Simulation summary

We ran r2SCAN on an O atom (bonded to 2 In and 1 Zn at 1.92 to 2.11 Å) in amorphous mixed oxide of indium, gallium and zinc in the atomic proportions 3:2:1 (non-defective cell, melt-quench realization 3) (remark: such values missed their lab check; a learned potential made the glass) and found that its ¹⁷O C_Q is 3.63 MHz and its asymmetry parameter of the nuclear quadrupole interaction is 0.32.
When an O atom (bonded to 1 In, 2 Ga and 1 Zn; 3.81 Å from the defect) at interstitial H (charge -1; as a hydroxyl; nearest metals Ga at 2.5 Å, In at 2.7 Å, In at 2.8 Å, In at 3.0 Å and Ga at 3.0 Å) in amorphous mixed oxide of indium, gallium and zinc in the atomic proportions 2:3:1 is calculated with HSE06 on r2SCAN geometries (remark: such values missed their lab check; a learned potential made the glass; it may ionize in a larger cell; metals trap two of the electrons, and in HSE06 such forms are almost never as stable as charge +1), the ¹⁷O C_Q is -1.84 MHz.